Calculated properties

orthorhombic Cl3Cs2Na (space group Cmcm) | r²SCAN+rVV10 | electrons per atom (filled shells, Cs 5p) 6.0 | band centre from the valence band top (filled shells, Cs 5p) -6.08 eV | electrons per atom (filled shells, Cl 3p) 5.8 | band centre from the valence band top (filled shells, Cl 3p) -0.58 eV
C4H4O4 (space group P21/c) | r²SCAN+rVV10 | electron effective mass 5.60 electron masses
orthorhombic Ba2BiGe2 (space group Cmmm) | r²SCAN+rVV10 | states at the Fermi level per eV per atom of its element (Ba 5d) 0.34 | states at the Fermi level per eV per atom of its element (Ge 4s) 0.034 | states at the Fermi level per eV per atom of its element (Ge 4p) 0.39 | states at the Fermi level per eV per atom of its element (Bi 6s) 0.036 | states at the Fermi level per eV per atom of its element (Bi 6p) 0.46
cubic CMn3Zn (space group Pm-3m) | DFT (r2SCAN) | wavelength (dip in reflectance) 600 nm | reflectance (dip in reflectance) 45 %
trigonal As3O8Tl (space group P-3) | DFT (r2SCAN) | hole mass (in the ab plane) 3.6 m_e | hole mass (along c) 3.5 m_e
orthorhombic Au3SrZn2 (space group Cmcm) | DFT (r2SCAN) | absorption of a small sphere in water (400 to 700 nm) 22 μm²/μm³ | absorption of a small sphere in water (700 to 1350 nm) 4.4 μm²/μm³
monoclinic Cl4LiSc (space group P2/m) | r²SCAN+rVV10 shifted to the HSE06 gap | onset of direct absorption at 1 per μm 4.64 eV | calculated onset above band gap 0.12 eV | onset of direct absorption at 10 per μm 5.40 eV | direct absorption at 589 nm 0.00 per μm | efficiency of an ideal solar cell 0.5 μm thick by direct absorption 0.0 %
orthorhombic IrScSi2 (space group Pnma) | DFT (r2SCAN) | calculated band gap with spin-orbit coupling 0.00 eV